Calculated properties

Q: What does r2SCAN+rVV10 give for an unsupported 8-cation-layer (110) slab cleaved from ferroelectric o-Hf0.5Zr0.5O2 (Pca21) (polar axis c, Hf and Zr in alternate planes, with 1 × (O replaced by 2 Cl) on each face per 37 Å² cell) (remark: not checked against measurements; the k-mesh can miss a band edge)?
A: The ionisation energy (mean of both faces) is 8.38 eV, the mean electron affinity of the two faces is 4.30 eV and the theoretical band gap E_g (counting any surface states) is 4.07 eV.